Calculations on cubic CuRuTaTi in F-43m (at 6 GPa) with DFT-r2SCAN yield an electronic density of states near the Fermi level (within about 0.2 eV) of 0.651 states/eV per atom and an average vF of 2.756 10⁵ m/s.
With DFT-PBE, we obtain for NiAg2In in P3m1 (at 6 GPa) an electronic density of states near the Fermi level (within about 0.2 eV) of 0.510 states/eV per atom and an average vF of 5.633 10⁵ m/s.
Calculations on orthorhombic MgPd3 in Cmmm with DFT-PBE (remark: doubtful: the average over energy may be far from the value at the Fermi level itself, and can even change the other way) yield an electronic density of states near the Fermi level (within about 0.2 eV) of 0.671 states/eV per atom and an average vF of 4.266 10⁵ m/s.
Calculations on tetragonal Al4Ba in I4/mmm with LAK yield an electronic density of states near the Fermi level (within about 0.2 eV) of 0.236 states/eV per atom.
Calculations on Ag2NiSn in Pm (+3.6% biaxial strain in the (001) plane, other dimensions held) with DFT-PBEsol yield an electronic density of states near the Fermi level (within about 0.2 eV) of 0.421 states/eV per atom, a strain-induced change in total energy of 29.55 meV/atom and a mean in-plane stress (negative in compression) of 7.107 GPa.
Calculations on trigonal MoReS3Se in P3m1 (+3% biaxial strain in the (0001) plane, other dimensions held) with DFT-r2SCAN yield an electronic density of states near the Fermi level (within about 0.2 eV) of 0.579 states/eV per atom.
Calculations on SiNi3 in Pm-3m with DFT-PBEsol (remark: doubtful) yield an electronic density of states near the Fermi level (within about 0.2 eV) of 0.449 states/eV per atom.
Calculations on orthorhombic HfNb2Si4V in Pmmm (at 20 GPa) with DFT-PBE yield an electronic density of states near the Fermi level (within about 0.2 eV) of 0.514 states/eV per atom.
With DFT-PBE, we obtain for TaWMo2As4 in Pmm2 (on the lattice of TaWMo2P4) an electronic density of states near the Fermi level (within about 0.2 eV) of 0.451 states/eV per atom.
Calculations on hexagonal CaGaLi in P-6m2 (-2.4% biaxial strain in the (0001) plane) with DFT-PBEsol (remark: doubtful) yield an electronic density of states near the Fermi level (within about 0.2 eV) of 0.941 states/eV per atom and a strain-induced change in total energy of 6.924 meV/atom.
With DFT-PBE, we obtain for Ag2Cu2Al in Immm (+2.4% biaxial strain in the (100) plane, other dimensions held) an electronic density of states near the Fermi level (within about 0.2 eV) of 0.286 states/eV per atom, a strain-induced change in total energy of 11.19 meV/atom and a mean in-plane stress (negative in compression) of 4.840 GPa.
Calculations on trigonal GePt6Si2 in P31m (at 2 GPa) with MS2 (remark: doubtful) yield an electronic density of states near the Fermi level (within about 0.2 eV) of 0.176 states/eV per atom.
Calculations on tetragonal Cu3Se2 in P-421m (+1.5% biaxial strain in the (001) plane) with DFT-PBEsol yield an electronic density of states near the Fermi level (within about 0.2 eV) of 0.836 states/eV per atom, a strain-induced change in total energy of 1.704 meV/atom and a mean in-plane stress (negative in compression) of 1.096 GPa.
Calculations on orthorhombic C3Ge5 in Pmm2 with DFT-PBEsol yield an electronic density of states near the Fermi level (within about 0.2 eV) of 0.111 states/eV per atom.
Calculations on rhombohedral AlCu in R-3m with DFT-PBE yield an electronic density of states near the Fermi level (within about 0.2 eV) of 0.347 states/eV per atom and an average vF of 8.805 10⁵ m/s.
Calculations on NbSn2Te6 in C2/m with SCAN (remark: doubtful: the average over energy may be far from the value at the Fermi level itself, and can even change the other way) yield an electronic density of states near the Fermi level (within about 0.2 eV) of 0.414 states/eV per atom.